Computed values

We ran HSE06 on GaMg3O (Pm-3m) and found that its cell volume per atom is 15 A^3/atom. We ran r2SCAN on Si4S7O (P1) (remark: without LO-TO splitting) and found that its maximum zone-center phonon frequency (no LO-TO splitting) is 998 cm-1. We ran PBEsol on Ga4PN2Sb (Pm) (remark: doubtful: it relaxed to a cell whose proportions differ from the given one's by over 8%) and found that its θD^el is 378.5 K. We ran r2SCAN on Hf4CN3 (Cmmm) and found that its room-temperature resistivity is 14 micro-ohm cm. We ran vdW-DF3-opt1 on Be4MgS2Se3 (R3m) and found that its cell volume per atom is 18 A^3/atom. When zinc monoselenide (+1% uniaxial deformation along [110]) is calculated with WC+SOC, the computed band gap is 1.0 eV. As measured, unstrained ZnSe (F-43m) has a band gap of 2.69 eV (direct). We ran r²SCAN0 on FeTaO4 (I-4m2) (-3.6% biaxial strain in the (001) plane) and found that its maximum site-projected spin moment is 4.239 μB. In experiments on unstrained FeTaO4 (P42/mnm), the ordered moment is 2.96 μB (for Fe, 77 K). We ran PBEsol on In4NP2As (Pmm2) and found that its G_VRH is 30.86 GPa, its Young's modulus E in the Hill approximation is 81.27 GPa, its Poisson's ratio (Voigt–Reuss–Hill average) is 0.317, its Vickers hardness (empirical model) is 4.660 GPa, its isotropic aggregate VP is 4.586 km s⁻¹ and its shear sound speed (polycrystalline) is 2.375 km s⁻¹. When Al3NiTa2 (P6_3/mmc) (5 GPa) is calculated with r2SCAN, the cell volume per atom is 14 A^3/atom. We ran GW (G0W0@HSE06) on B2NP (R3m) (+4.5% (10-10) biaxial strain) and found that its computed band gap is 1.0 eV. When Pt3Se4Te2 (P3m1) (at 1 GPa) is calculated with rVV10, the cell volume per atom is 23 A^3/atom. We ran PBEsol on HfSe (F-43m) and found that its formation energy is -0.3 eV per atom. When CoFeSrP2 (I-4m2) is calculated with MACE-MPA-0 (machine-learned potential), the formation energy is -0.8 eV per atom. When CuPtLaCa (Amm2) is calculated with HSE12s, the average DOS within approximately ±0.2 eV of the Fermi level is 0.582 states/eV per atom and the mean Fermi speed is 4.061 10⁵ m/s. When MgLaAg2Cu2 (P-3m1) is calculated with r²SCAN+D3(BJ), the average DOS within approximately ±0.2 eV of the Fermi level is 0.377 states/eV per atom. We ran r2SCAN on LuY2La3Se3S3 (Cm) and found that its average DOS within approximately ±0.4 eV of the Fermi level is 0.438 states/eV per atom, its highest Γ-point phonon frequency of the simulation cell is 294.0 cm-1 and its enthalpy of mixing ΔH_mix from the R3m end members LaYSeS and LaLuSeS is 1.364 meV per atom.